DFT results

With r²SCAN, we obtain for TaWMn4AlSn (#160) a formation energy per atom of -0.04 eV atom⁻¹. Calculations on LaVS4 (P1) with r²SCAN+rVV10 yield a formation energy per atom of -1.56 eV atom⁻¹. Calculations on InB (C2/m) with r²SCAN yield a formation energy per atom of 0.05 eV atom⁻¹. With r²SCAN+rVV10, we obtain for MgHfPt2Sb2 (#31) a formation energy per atom of -0.58 eV atom⁻¹. Calculations on Ca2AuRuO6 (#74) with LAK yield a formation energy per atom of -1.88 eV atom⁻¹. Calculations on rutile-type ZrO2 (P42/mnm) with HSE yield a formation energy per atom of -3.55 eV atom⁻¹. When ZrO2 (monoclinic, P21/c) is measured, the formation enthalpy is -1100 kJ/mol, or -3.8 eV/atom (298 K). With r²SCAN, we obtain for LiMn2 (#139) a formation energy per atom of 0.10 eV atom⁻¹. With r²SCAN, we obtain for Au2RuO5 (#12) a formation energy per atom of -0.34 eV atom⁻¹. Calculations on CoPd3Se (#4) with r²SCAN yield a formation energy per atom of -0.04 eV atom⁻¹. With r²SCAN+rVV10, we obtain for BaLaNbO5 (#129) a formation energy per atom of -3.39 eV atom⁻¹. With r²SCAN, we obtain for MgSi5 (#57) a formation energy per atom of 0.04 eV atom⁻¹. With r²SCAN+U+rVV10, we obtain for NiFeHfO5 (#29) a formation energy per atom of -2.25 eV atom⁻¹. Calculations on BiSnCl5 (#29) with r²SCAN+rVV10 yield a formation energy per atom of -1.22 eV atom⁻¹. With r²SCAN, we obtain for Li4RhBeH4 (P4mm) a formation energy per atom of -0.48 eV atom⁻¹. Calculations on In2SbTe5 (#8) with r²SCAN+rVV10 yield a formation energy per atom of -0.27 eV atom⁻¹. With r²SCAN+U, we obtain for CdVO3 (Imma) a formation energy per atom of -2.01 eV atom⁻¹.